KRu4O8 (I4/m)
functional: PBE
ΔH_f: -1.1 eV/atom

intermetallic Li₂AgSn (F4̄3m, no. 216)
functional: PBE
ΔH_f: -0.4 eV/atom

LiNaP₂O₆ (C222, no. 21)
functional: HSE06
ΔH_f: -2.3 eV/atom

Ta3Co (Pm-3n)
functional: PBE
ΔH_f: -0.1 eV/atom

CmB₆ (Pm3̄m, no. 221)
functional: PBE
ΔH_f: -0.4 eV/atom

KNaSO4 (Cc)
functional: HSE06
ΔH_f: -1.9 eV/atom

K₂NiBr₄ (potassium nickel bromide) (I4/mmm, no. 139)
functional: r2SCAN+rVV10
ΔH_f: -1.4 eV/atom

Hf₂FeCoSb₂ (hafnium iron cobalt antimonide) (P4̄m2, no. 115)
functional: PBE
ΔH_f: -0.5 eV/atom

Na3W2Mo2O13 (I4/mmm)
functional: r²SCAN
ΔH_f: -2.2 eV/atom

KCrF₄ (potassium chromium fluoride) (P6̄2m, no. 189)
functional: r²SCAN
ΔH_f: -3.1 eV/atom

Li₄Fe₆O₁₁ (lithium iron oxide) (C2/m, no. 12)
functional: r²SCAN
ΔH_f: -1.8 eV/atom

K₂Zn₃InAs₄ (potassium zinc indium arsenide) (Cm, no. 8)
functional: r2SCAN+rVV10
ΔH_f: -0.5 eV/atom

TaIrSi (tantalum iridium silicide) (P6̄2m, no. 189)
functional: r²SCAN
ΔH_f: -0.8 eV/atom

Rb3BiSe3 (P213)
functional: HSEsol
ΔH_f: -1.0 eV/atom

MoCoB (Pnma)
functional: PBEsol
ΔH_f: -0.5 eV/atom

Y2CuGe6 (Amm2)
functional: r²SCAN
ΔH_f: -0.4 eV/atom

intermetallic ScNi₄Pb (F4̄3m, no. 216)
functional: r²SCAN
ΔH_f: -0.2 eV/atom

Ag2Ba3O6 (I4/mmm)
functional: r²SCAN
ΔH_f: -1.7 eV/atom

K2SnCl6 (P21/c)
functional: r2SCAN+rVV10
ΔH_f: -1.8 eV/atom
observed: K2SnCl6 (Fm-3m): formation enthalpy -1518 kJ/mol (single crystal, 298 K)

TbFe₂Si₂ (terbium iron silicide) (I4/mmm, no. 139)
functional: PBE
ΔH_f: -0.7 eV/atom

SrCdGeSe4 (Ama2)
functional: r²SCAN
ΔH_f: -1.1 eV/atom

GdYH4 (P4/mmm)
functional: r²SCAN
ΔH_f: -0.8 eV/atom

GeP₂ (P4̄2₁m, no. 113)
functional: LDA
ΔH_f: 0.0 eV/atom

Sr₃Rh₈B₆ (strontium rhodium boride) (Fmmm, no. 69)
functional: r²SCAN
ΔH_f: -0.6 eV/atom